Q: What does r2SCAN+rVV10 give for the reaction OctPO3H2 → C8H18O3P* + H* (by C-H scission; OctPO3H2 = octylphosphonic acid) on bare W(110) surface (cell footprint 1.48 nm²) (remark: crowded by its periodic images)?
A: The QTAIM charge of the reacting W atom at the transition state is 0.14 e, the QTAIM charge of the reacting C atom at the transition state is -0.91 e and the QTAIM charge of the reacting H atom at the transition state is -0.10 e.

Task: estimate the LAK on r2SCAN geometries result for an H atom (neighbours Zn at 1.87 Å (which has 3 O), In at 1.87 Å (4 O); nearest O at 2.81 and 2.85 Å) at an O vacancy holding one H (charge +1; as H on metal; the missing O was bonded to 2 In and 2 Zn; nearest metals Zn at 1.9 Å, In at 2.0 Å, In at 2.4 Å, Zn at 2.5 Å and Zn at 3.8 Å) in amorphous InGaZnO4 (remark: such values missed their lab check, which had only other elements; a learned potential made the glass).
Answer: C_Q(²H) 0.060 MHz and electric field gradient asymmetry parameter 0.07

Q: What does LDA give for layered hexagonal (held flat) Al0.67Sc0.33N with Mg on 8.33% of the cation sites and O on 8.33% of the anion sites (stress-free, one quasi-random Al28Sc16Mg4N44O4 cell) (remark: not checked against measurements)?
A: The a lattice parameter is 3.420 Å and the lattice parameter c is 4.253 Å.

Q: What does ωB97X-D3(BJ) give for an intermediate of the gas-phase ligand exchange Ir(acac)(CO)2 + SiH2I2 → IrI(CO)2 + SiH2IOC(CH3)(CHC(CH3)(O)) (singlet, with both the old and the new bonds; acac: acetylacetonate)?
A: The d(Si–O) for the bond formed by the reaction is 1.84 Å and the bond order (Mayer) of the Si–O bond formed on going from reactants to products is 0.61.

Q: What does PBEsol on rescaled r2SCAN geometries give for P in an interstitial position in tetragonal copper dialuminide (I4/mcm) (minimum-energy configuration, P uptake from P2 gas) (remark: not checked against measurements)?
A: The E_sol (no ZPE) is -0.07 eV and the E_sol incl. r2SCAN ZPE is -0.03 eV.

Q: What does HSE06-D3//r2SCAN+rVV10 give for iPrOH adsorbed on bare β-Ga2O3(010) (coverage 0.73 per nm², intact) (remark: the surface is metastable, as it has a lower form)?
A: The adsorption energy (negative if bound) is -2.03 eV.

Q: What does ωB97M-V/SMD//B3LYP-D4 with 12 explicit outer waters plus a DLPNO-CCSD(T) correction found without them give for the aqueous equilibrium [NbO(OH)3(H2O)2] ⇌ [NbO(OH)4(H2O)]⁻ + H⁺ (remark: the same calculation in ωB97M-V/SMD missed its lab check; the method's mean absolute error on like measurements is 1.9 log units)?
A: The pK_a at 25 °C is 7.1.

Task: estimate the transition-state theory with Eckart tunneling on r2SCAN-D4//ωB97X-D3(BJ) result for the vapor-phase oxidative addition (OA) step MoI4 + SiH4 → MoH(SiH3)I4 (remark: the same calculation in ωB97M-V missed its lab check on rates; part of the path wasn't followed, so the barrier may be higher; needs a change of spin, so may be far slower; may be far slower at low pressure; a path in another spin may be far faster).
Answer: log10 k_HPL (singlet pathway, T = 100 °C, k in cm³/molecule/s) -34.8, log10 k_HPL (singlet pathway, T = 200 °C, k in cm³/molecule/s) -30.2, log10 k_HPL (singlet pathway, T = 300 °C, k in cm³/molecule/s) -27.1 and log10 k_HPL (singlet pathway, T = 400 °C, k in cm³/molecule/s) -25.0

Q: What does HSE06 + Boltzmann transport with a constant mean free path give for hexagonal O1 Zr3 (P6322) (DFT-r2SCAN optimised crystal structure) (remark: the same calculation in r2SCAN missed its lab check; so anisotropic that a polycrystal's value can lie far from the mean)?
A: The Hall carrier density at 295 K from the absolute value of the average Hall coefficient is 5.30 ×10²² cm⁻³ and the 295 K Hall mobility per nm of MFP is 0.520 cm²/Vs.

Q: What does rev-vdW-DF2 give for SiCl3 adsorbed on Si-terminated tetragonal MoSi2(112) precovered with 3.2 CH per nm² (1.24 nm² of surface per periodic cell) (remark: this method missed its lab check on clean surfaces)?
A: The formation energy (gas-phase references: HCl, SiH4, H2) is -3.73 eV.

Task: estimate the LAK result for V_O in Mo(110)/a-Al2O3/Mo(110) (3-fold Al-coordinated site in a-Al2O3, 7.4 Å from the electrode's outermost plane at interface 1, 8.9×10¹³ cm⁻²) (remark: one site in one model; another charge is nearly as low; unstable Bader basins).
Answer: number of electrons the electrode gains from the defect, from Bader analysis 0.12

Q: What does r2SCAN+rVV10 give for strontium-doped tetragonal Hf0.5Zr0.5O2 (space group P42/nmc) with Sr on 3.12% of its cation sites and compensating vacancies on 1.56% of its O sites (on a (111) polar-phase template at 0% epitaxial strain, in its own energetically favored orientation, one Zr16Hf15SrO63 quasirandom configuration)?
A: The average effective coordination number of Sr is 7.3, the average bond length of Sr is 2.470 Å, the average effective coordination number of Hf is 6.5, the average bond length of Hf is 2.131 Å, the average effective coordination number of Zr is 6.6 and the average bond length of Zr is 2.149 Å.

Task: estimate the DD-RSH-CAM result for In-site P in indium(III) antimonide-I (remark: an unsure finite-size correction; a charge may not be stable; a lower state may be missing; spin-orbit coupling matters here, and is left out; this method missed its lab check).
Answer: (2+/+) defect level above the top of the valence band 0.11 eV and (2+/+) defect level below the bottom of the conduction band 0.33 eV

Q: What does LAK on r2SCAN geometries give for an In atom (neighbours O at 2.11, 2.11, 2.12, 2.17 and 2.32 Å; nearest metal Zn at 2.89 Å; 2.74 Å from the defect) at interstitial H (charge 0; as H on metal; nearest metals Zn at 1.6 Å, Zn at 1.8 Å, In at 2.7 Å, Zn at 2.9 Å and Zn at 2.9 Å) in indium zinc oxide (amorphous, 1 In per 5 Zn) (remark: a learned potential made the glass; the structure isn't a minimum in HSE06; the isotropic part lacks core polarization; this form is never the stable one in HSE06)?
A: The isotropic hyperfine interaction with the indium-115 nucleus is -55.5 MHz, the ¹¹⁵In hyperfine coupling tensor principal component (smallest in magnitude) is -53.7 MHz, the A_mid(¹¹⁵In) (hyperfine principal value of intermediate magnitude) is -54.8 MHz and the ¹¹⁵In hyperfine coupling tensor principal component (largest in magnitude) is -57.9 MHz.

Task: estimate the LC-ωPBE-D3(BJ)/SMD//B3LYP-D4 result for Sn–O bond cleavage in Sn(OH)3-OSn(OH)3 (a cluster model of SnO2) by OH⁻ in aqueous solution (reactants plus 2 explicit H2O, etchant conc. 1 M, hydrolysis route) (remark: this method missed its lab check; the change with temperature is unreliable; the metal has fewer neighbors than in many solids, so may react far more easily than its film; the metal may hold too few waters; ωB97M-V's barriers on metals are below measured ones; forms with a further bridge, which can be much lower, were left out).
Answer: log10(k_Eyring/s⁻¹) per bond at 80 °C with 1 mol/L etchant 5.6

Q: What does r2SCAN+rVV10 give for an O–H⁺ bonded proton at the (010)-plane 180° domain wall in Pca2₁ orthorhombic ZrO2 (tetragonal motif maintained across the boundary, polar layers not offset, defect with charge +1 at (0.25, 0.75, 0.25) in the paraelectric parent cell, O site in 3-fold coordination, 54 Å² of boundary per defect) (remark: not checked against measurements; the proton changes its anion as the wall passes; the wall slides freely from some places; a lower form on the path isn't counted; uncorrected for its images' field, which can attract the wall)?
A: The defect–domain-wall binding energy (positive = attractive) is -0.009 eV.

Q: What does PBEsol give for cubic molybdenum (Im-3m) (under (110)[001] shear, all other stress components relaxed)?
A: The τ_true(γ = 21%) is 18.8 GPa, the τ_true(γ = 24.5%) is 20.7 GPa, the τ_true(γ = 28%) is 22.1 GPa, the τ_true(γ = 31.5%) is 22.6 GPa, the τ_true(γ = 33.2%) is 22.3 GPa and the τ_true(γ = 35%) is 21.5 GPa.

Q: What does r2SCAN+rVV10//rev-vdW-DF2 give for Al(CH3)Br2(a) → Al(CH3)Br(a) + Br(a) on the Al-terminated (110) face of Al3Ta (remark: this method puts whole depositions too far uphill)?
A: The reaction energy with each species adsorbed separately is 0.43 eV.

Q: What does DD-r2SCAN give for Ga-site Pt in zinc-blende gallium(III) arsenide (M_tot = 2 μ_B at q = +1, M_tot = 3 μ_B at q = 0) (remark: the spin is unsure)?
A: The generalised configuration coordinate offset ΔQ between the +1 and 0 charge states is 1.76 amu^½ Å and the peak atomic displacement for the +1/0 charge-state pair is 0.06 Å.

Q: What does LC-ωPBE-D3(BJ)/SMD//B3LYP-D4 with no outer waters give for the aqueous conversion of [Co(OH)3(H2O)3] (octahedral, singlet) to [Co(OH)3(H2O)] (tetrahedral, quintet) (water gained or lost referenced to the liquid) (remark: not checked against measurements)?
A: The standard Gibbs energy difference (products − reactants) at 25 °C is -23.4 kJ mol⁻¹.

Q: What does r2SCAN + spin-orbit coupling + Boltzmann transport with a constant mean free path give for θ-CuGa2 (DFT-r2SCAN optimised crystal structure) (remark: the same calculation in r2SCAN missed its lab check)?
A: The Hall carrier density at 295 K from the absolute value of the average Hall coefficient is 52.2 ×10²² cm⁻³ and the 295 K Hall mobility per nm of MFP is 0.119 cm²/Vs.

Q: What does r2SCAN on r2SCAN+rVV10 geometries give for a surface Ru atom (bonded to 6 Al and 4 Ru, and to O of the adsorbate; level with the adsorbate-free surface's top heavy atom) beside reacted NO (split into N (on Al and Ru) and O (on Al and Ru)) on bare RuAl(110) (coverage 1.00 per nm²) (remark: other products may be lower)?
A: The Bader atomic charge q(Ru) in the electronic ground state is -1.44 e and the Bader charge of Ru with the core hole (hole charge included) is -1.33 e.

Task: estimate the r2SCAN+rVV10 result for a free-standing (101) film of 5 cation layers cut from monoclinic (P21/c) HfO2 (bare) (remark: the same calculation in HSE06 missed its lab check; the k-mesh can miss a band edge).
Answer: bulk-referenced ionization potential on the side with the higher vacuum level 7.41 eV and ionisation energy from the bulk band edge (face with the lower vacuum level) 6.68 eV

Q: What does LAK on r2SCAN geometries give for an In atom (bonded to 5 O; to 6 O without the defect; 3.49 Å from the defect) at interstitial H (charge -1; as a hydroxyl; nearest metals In at 2.4 Å, In at 2.5 Å, In at 2.6 Å, In at 2.8 Å and In at 3.1 Å) in amorphous In2O3 (remark: such values missed their lab check, which had only other elements; a learned potential made the glass; the structure isn't a minimum in HSE06; metals trap two of the electrons, and in HSE06 such forms are almost never as stable as charge +1; includes a lasting rearrangement of the glass)?
A: The ¹¹⁵In quadrupolar coupling constant C_Q is -150 MHz.